DFT results

| formula | symmetry | case | theory | remark | result |
|---|---|---|---|---|---|
| NbN (niobium nitride) | Fm-3m, no. 225 | relaxed [111] tensile loading at a fixed hydrostatic pressure of 4 GPa, with the pressurized crystal as the stress and strain reference | DFT (r2SCAN) | in r2SCAN the structure is unstable, or nearly so, even before it's strained | σ_true at 15% tensile strain 25.9 GPa; σ_true at 17.5% tensile strain 33.2 GPa; σ_true at 20% tensile strain 41.4 GPa; σ_true at 22.5% tensile strain 50.0 GPa; σ_true at 25% tensile strain 58.7 GPa; σ_true at 27.5% tensile strain 66.8 GPa |
| SiC (silicon carbide) | P6₃mc, no. 186 | 6H, uniaxial tensile stress along [10-10] | DFT (r2SCAN) | - | σ_true at 1% tensile strain 4.91 GPa; σ_true at 2.5% tensile strain 12.1 GPa; σ_true at 5% tensile strain 23.0 GPa; σ_true at 7.5% tensile strain 32.8 GPa; σ_true at 10% tensile strain 41.0 GPa; σ_true at 12.5% tensile strain 47.4 GPa |
| NbC (niobium carbide) | Fm-3m, no. 225 | tensile axis ∥ [111], all other σij = 0 | DFT (PBEsol) | past the first instability in r2SCAN | σ_true at 27.5% tensile strain 76.5 GPa; σ_true at 30% tensile strain 77.9 GPa; σ_true at 32.5% tensile strain 78.5 GPa; σ_true at 35% tensile strain 78.6 GPa; σ_true at 37.5% tensile strain 77.6 GPa; σ_true at 40% tensile strain 75.0 GPa |
| Mo₃Si (trimolybdenum silicide) | Pm-3n, no. 223 | structure type Cr₃Si, tensile axis ∥ [111], other σij = 0 | RPBE | - | σ_true at 1% tensile strain 2.73 GPa; σ_true at 2.5% tensile strain 6.59 GPa; σ_true at 5% tensile strain 12.4 GPa; σ_true at 7.5% tensile strain 17.4 GPa; σ_true at 10% tensile strain 21.5 GPa; σ_true at 12.5% tensile strain 24.7 GPa |
| GaAs (gallium arsenide) | F-43m, no. 216 | periodically ordered alloy containing 1 Sn_Ga per 8 Ga lattice sites, Ga₇SnAs₈ (F-43m), uncharged cell, stretched in the [111] direction with all other strains free to relax | RPBE | - | σ_true at 15% tensile strain 8.13 GPa; σ_true at 16.2% tensile strain 8.07 GPa; σ_true at 17.5% tensile strain 7.80 GPa |
| LiTaO₃ (lithium tantalate) | R3c, no. 161 | structure type LiNbO₃, tensile axis ∥ [10-11], other σij = 0 | DFT (r2SCAN) | past the first instability in r2SCAN | σ_true at 10% tensile strain 13.7 GPa |
| Ru (ruthenium) | Fm-3m, no. 225 | stretched along [100] with all other stress components relaxed to a constant 2 GPa hydrostatic tension, stress and strain in excess of their hydrostatic values | DFT (PBEsol) | - | σ_true at 1% tensile strain 3.34 GPa; σ_true at 2.5% tensile strain 8.28 GPa; σ_true at 5% tensile strain 16.8 GPa |
| BN (boron nitride) | P6₃mc, no. 186 | wurtzite phase, under uniaxial tensile stress in the [0001] direction | DFT (r2SCAN) | - | σ_true at 12.5% tensile strain 12.8 GPa |
| Ge (germanium) | Fd-3m, no. 227 | periodically ordered alloy containing 1 C_Ge per 16 Ge lattice sites, Ge₁₅C (F-43m), uncharged cell, stretched in the [111] direction with all other strains free to relax | DFT (r2SCAN) | - | σ_true at 1% tensile strain 1.46 GPa; σ_true at 2.5% tensile strain 3.57 GPa; σ_true at 5% tensile strain 6.80 GPa; σ_true at 7.5% tensile strain 9.45 GPa; σ_true at 10% tensile strain 11.0 GPa; σ_true at 12.5% tensile strain 11.5 GPa |
| MgF2 | P42/mnm | rutile-type structure, in tension along [110], other stresses relaxed | RPBE | past the first instability in r2SCAN | σ_true at 17.5% tensile strain 9.11 GPa |
| W (tungsten) | Im-3m, no. 229 | periodically ordered alloy containing 1 Pt_W per 16 W lattice sites, charge-neutral W₁₅Pt cell with Pm-3m symmetry, uniaxial tensile loading along [100], all other stress components relaxed to zero | DFT (PBEsol) | - | σ_true at 15% tensile strain 20.1 GPa |
| ZnO (zinc oxide) | P6₃mc, no. 186 | hexagonal wurtzite, uniaxial [2-1-10] tension superimposed on a constant hydrostatic tensile preload of 2 GPa, other stresses relaxed, stress and strain zeroed after preloading | DFT (r2SCAN) | - | σ_true at 1% tensile strain 1.24 GPa; σ_true at 2.5% tensile strain 3.01 GPa; σ_true at 5% tensile strain 5.97 GPa; σ_true at 7.5% tensile strain 8.70 GPa; σ_true at 10% tensile strain 11.3 GPa; σ_true at 12.5% tensile strain 13.7 GPa |
| CdTe (cadmium telluride) | F-43m, no. 216 | uniaxial strain ⊥ (111), zero transverse strain | DFT (r2SCAN) | - | σ_true at 15% tensile strain 5.96 GPa; σ_true at 18% tensile strain 4.99 GPa |
| Rh₂Si | Pnma, no. 62 | Co₂Si prototype, b < a < c setting, [100] tensile loading, other stresses relaxed to zero | DFT (r2SCAN) | - | σ_true at 15% tensile strain 10.2 GPa; σ_true at 17.5% tensile strain 11.7 GPa; σ_true at 18.8% tensile strain 11.8 GPa; σ_true at 20% tensile strain 11.7 GPa; σ_true at 22.5% tensile strain 10.4 GPa |
| InAs (indium arsenide) | F-43m, no. 216 | relaxed [111] tensile loading at a fixed hydrostatic pressure of 4 GPa, with the pressurized crystal as the stress and strain reference | DFT (PBEsol) | - | σ_true at 30% tensile strain 14.5 GPa |
| Al₃Sc (scandium trialuminide) | Pm-3m, no. 221 | L12 structure, tension along [100] at a constant pressure of 8 GPa, other stresses relaxed, stress and strain taken relative to the hydrostatic state | DFT (r2SCAN) | past the first instability in r2SCAN | σ_true at 47.5% tensile strain 26.3 GPa |
| Ni | Fm-3m | in tension along [111], other stresses relaxed | RPBE | past the first instability in PBEsol | σ_true at 30% tensile strain 30.0 GPa |
| Ni₃Al (trinickel aluminide) | Pm-3m, no. 221 | Cu3Au-type (L1_2), tensile loading in the [110] direction, zero transverse and shear stresses | DFT (r2SCAN) | - | σ_true at 1% tensile strain 2.48 GPa; σ_true at 2.5% tensile strain 5.70 GPa; σ_true at 5% tensile strain 9.85 GPa; σ_true at 6.2% tensile strain 11.3 GPa; σ_true at 7.5% tensile strain 12.0 GPa; σ_true at 8% tensile strain 12.1 GPa |
| GaS (gallium(II) sulfide) | P6₃/mmc, no. 194 | β-GaS structure, uniaxial tensile stress along [0001] | r2SCAN+rVV10 | the structure may change to another form before the highest stress | σ_true at 4.4% tensile strain 1.00 GPa; σ_true at 5% tensile strain 1.01 GPa; σ_true at 5.6% tensile strain 1.13 GPa; σ_true at 6.2% tensile strain 1.18 GPa; σ_true at 6.7% tensile strain 1.18 GPa; σ_true at 7.5% tensile strain 1.18 GPa |
| AlP | F-43m | in tension along [111], other stresses relaxed | DFT (PBEsol) | - | σ_true at 15% tensile strain 17.1 GPa; σ_true at 17.5% tensile strain 17.7 GPa; σ_true at 20% tensile strain 17.5 GPa; σ_true at 22.5% tensile strain 16.2 GPa |
| MoS₂ (molybdenum disulfide) | P6₃/mmc, no. 194 | 2H, uniaxial tensile stress along [0001] | optB88-vdW | - | σ_true at 15% tensile strain 1.83 GPa |
| IrSi (iridium monosilicide) | Pnma, no. 62 | MnP prototype, b < a < c setting, [001] tensile loading, other stresses relaxed to zero | DFT (PBEsol) | - | σ_true at 1% tensile strain 1.93 GPa; σ_true at 2.5% tensile strain 4.90 GPa; σ_true at 5% tensile strain 9.49 GPa; σ_true at 7.5% tensile strain 14.0 GPa; σ_true at 10% tensile strain 17.9 GPa; σ_true at 12.5% tensile strain 21.2 GPa |
| TiN (titanium nitride) | Fm-3m, no. 225 | periodically ordered alloy containing 1 O_N per 8 N lattice sites, neutral Ti8N7O cell of symmetry Fm-3m, in tension along [100], other stresses relaxed | DFT (PBEsol) | - | σ_true at 1% tensile strain 5.32 GPa; σ_true at 2.5% tensile strain 12.0 GPa; σ_true at 5% tensile strain 20.2 GPa; σ_true at 7.5% tensile strain 26.0 GPa; σ_true at 10% tensile strain 29.6 GPa; σ_true at 12.5% tensile strain 30.8 GPa |
| TaC (tantalum carbide) | Fm-3m, no. 225 | tensile axis ∥ [110], all other σij = 0 | DFT (PBEsol) | past the first instability in r2SCAN | σ_true at 25% tensile strain 59.1 GPa; σ_true at 27.5% tensile strain 60.9 GPa; σ_true at 30% tensile strain 63.1 GPa; σ_true at 32.5% tensile strain 64.7 GPa; σ_true at 35% tensile strain 65.5 GPa; σ_true at 37.5% tensile strain 65.7 GPa |
| ZrN (zirconium nitride) | Fm-3m, no. 225 | relaxed [111] tensile loading at a fixed hydrostatic pressure of 4 GPa, with the pressurized crystal as the stress and strain reference | RPBE | - | σ_true at 15% tensile strain 44.7 GPa; σ_true at 17.5% tensile strain 51.4 GPa; σ_true at 20% tensile strain 57.7 GPa |
| PtAl₂ (platinum dialuminide) | Fm-3m, no. 225 | CaF2 prototype, tensile axis ∥ [100], constant hydrostatic P = 8 GPa, other σij relaxed, σ = ε = 0 under pressure alone | RPBE | - | σ_true at 1% tensile strain 0.87 GPa; σ_true at 2.5% tensile strain 2.06 GPa; σ_true at 5% tensile strain 3.89 GPa; σ_true at 7.5% tensile strain 5.60 GPa |
| Mo | Im-3m | ordered alloy with Pb on 1 of 16 Mo sites, neutral Mo15Pb cell of symmetry Pm-3m, in tension along [100], other stresses relaxed | RPBE | - | σ_true at 1% tensile strain 2.68 GPa; σ_true at 2.5% tensile strain 6.39 GPa; σ_true at 5% tensile strain 11.8 GPa; σ_true at 7.5% tensile strain 15.8 GPa; σ_true at 10% tensile strain 18.3 GPa; σ_true at 12.5% tensile strain 18.8 GPa |
| NbP (niobium phosphide) | I4₁md, no. 109 | structure type NbAs, tensile axis ∥ [001], other σij = 0 | RPBE | - | σ_true at 1% tensile strain 1.96 GPa; σ_true at 2.5% tensile strain 4.70 GPa; σ_true at 5% tensile strain 8.93 GPa; σ_true at 7.5% tensile strain 12.6 GPa; σ_true at 10% tensile strain 16.0 GPa; σ_true at 12.5% tensile strain 19.1 GPa |
| WC | P-6m2 | WC-type structure, in uniaxial strain normal to (10-10), lateral lattice held | DFT (PBEsol) | - | σ_true at 1.2% tensile strain 8.53 GPa; σ_true at 3% tensile strain 20.3 GPa; σ_true at 6% tensile strain 37.1 GPa; σ_true at 9% tensile strain 50.9 GPa; σ_true at 12% tensile strain 61.8 GPa; σ_true at 15% tensile strain 69.5 GPa |
| InP (indium phosphide) | F-43m, no. 216 | periodically ordered alloy containing 1 C_In per 8 In lattice sites, In₇CP₈ (R3m), uncharged cell, stretched in the [111] direction with all other strains free to relax | DFT (PBEsol) | may be of another magnetic state; the cell distorts with no load, and only one orientation of that was followed | σ_true at 15% tensile strain 8.69 GPa; σ_true at 17.5% tensile strain 9.02 GPa; σ_true at 20% tensile strain 8.73 GPa |
| RhAl (rhodium aluminide) | Pm-3m, no. 221 | tensile axis ∥ [110], all other σij = 0 | DFT (PBEsol) | past the first instability in r2SCAN | σ_true at 10% tensile strain 23.0 GPa; σ_true at 12.5% tensile strain 26.6 GPa; σ_true at 15% tensile strain 29.4 GPa; σ_true at 17.5% tensile strain 31.4 GPa; σ_true at 20% tensile strain 32.7 GPa; σ_true at 22.5% tensile strain 33.6 GPa |
| Cu (copper) | Fm-3m, no. 225 | periodically ordered alloy containing 1 Si_Cu per 16 Cu lattice sites, charge-neutral Cu₁₅Si supercell (Im-3m) under uniaxial tensile stress along [110] | RPBE | - | σ_true at 1% tensile strain 1.10 GPa; σ_true at 2.5% tensile strain 2.48 GPa; σ_true at 5% tensile strain 3.84 GPa; σ_true at 6.2% tensile strain 4.12 GPa; σ_true at 7.5% tensile strain 4.19 GPa; σ_true at 8.1% tensile strain 4.15 GPa |